DFT results

According to HSE06, a neutral Se monovacancy (next to 2 Mo and 1 Ti) in Mo2Se8TiW (space group Pmm2, orthorhombic) (calculated in a cell of 24 atoms) (remark: doubtful: the average over energy may be far from the value at the Fermi level itself, and can even change the other way) has a density of states within about 0.4 eV of the Fermi level of 0.125 states/eV per atom. According to r2SCAN, IrSiY (space group Pnma, orthorhombic) has a density of states within about 0.4 eV of the Fermi level of 0.377 states/eV per atom. At the r2SCAN level, a neutral W-on-Mo antisite in MoN5TaW3 (space group P3m1, trigonal) (calculated in a cell of 40 atoms) (remark: doubtful: the cells may differ in a second way, such as a distortion that only some of them made, so their differences needn't come from the stated change) shows a density of states within about 0.4 eV of the Fermi level of 0.418 states/eV per atom. According to r2SCAN, a neutral Mg monovacancy in MgTi2Zr3 (space group P4/mmm, tetragonal) (calculated in a cell of 24 atoms) has a density of states within about 0.4 eV of the Fermi level of 1.126 states/eV per atom.